DFT results

compound & space group & functional & remark & magnetic moment per atom [μB/atom] \\
\hline
Sr2PdGe2O7 & Cmcm & r2SCAN & - & 0.00 \\
BaPdAl2Sn & P4/nmm & r²SCAN+rVV10 & - & 0.00 \\
Ca2UO4 & Pbam & r²SCAN+U & the magnetic order is undecided & 0.29 \\
wurtzite GaAs & P63mc & r2SCAN & - & 0.00 \\
Pr2Co2SiC & Immm & PBE & 4f moments left out & 0.00 \\
monoclinic Y2Pd3Te3 & #9 & r²SCAN+rVV10 & - & 0.00 \\
monoclinic Rb2Tl8S5 & #12 & r²SCAN+rVV10 & - & 0.00 \\
tetragonal Ta4WNi2Os & #99 & PBE & - & 0.00 \\
trigonal Lu2AsH3 & #164 & r2SCAN & - & 0.00 \\
orthorhombic NaYb2F5 & #55 & r2SCAN & - & 0.00 \\
rhombohedral Sr4Fe3ZrO12 & #148 & r²SCAN+U & - & 0.60 \\
tetragonal Zr3Fe4Ge4 & #139 & r2SCAN & the magnetic order is undecided & 0.96 \\
Hf2Ta3C3F & P-3m1 & r²SCAN+rVV10 & - & 0.00 \\
orthorhombic CsAu2As & #62 & r2SCAN & - & 0.00 \\
Mg5V3O8 & C2 & r²SCAN+U & - & 0.00 \\
tetragonal Ba3SiO3 & #132 & r2SCAN & - & 0.00 \\